transition-state theory on ωB97M-V//r²SCAN+rVV10 gives bis(ethylcyclopentadienyl)ruthenium adsorbed on β-Si$_3$N$_4$(0001) terminated with 6.0 Cl/nm² and 6.0 NH/nm² (in-plane cell area 1.50 nm², pressure of the gas 10 Pa) (remark: not checked against measurements) a lg θ$_{eq}$ for molecular adsorption at 250 °C, with no reactions considered of -7.6.

transition-state theory on ωB97M-V//r²SCAN+rVV10 gives tetrakis(dimethylamido)hafnium adsorbed on Ge(100)-(2×1), with one H on each dimer atom (1.28 nm² cell, gas at 10 Pa) (remark: not checked against measurements) a lg θ$_{eq}$ for molecular adsorption at 250 °C, with no reactions considered of -8.1.